{"compound": "antipolar Pbca-ZrO₂ with 6.25% of the host cations replaced by titanium", "system": "Zr₃₀Ti₂O₆₄ SQS supercell, one configuration, matched to the polar phase's (001) plane at 0% biaxial strain, own lowest-energy orientation", "method": "HSE06 on r²SCAN+rVV10 geometries", "remark": "not checked against measurements", "film energy relative to the polar orthorhombic phase (Pca2_1) film [meV per formula unit]": 0.8}
{"compound": "t-phase HfO₂ (space group P42/nmc) with 6.25 cation% Si", "system": "Hf₃₀Si₂O₆₄ SQS supercell, one configuration, matched to the polar phase's (001) plane at -1% biaxial strain, own lowest-energy orientation", "method": "HSE06 on r²SCAN+rVV10 geometries", "remark": "the same calculation in r2SCAN+rVV10 missed its lab check; the tetragonal cell is distorted, and is tetragonal only on average", "film energy relative to the polar orthorhombic phase (Pca2_1) film [meV per formula unit]": -17.0}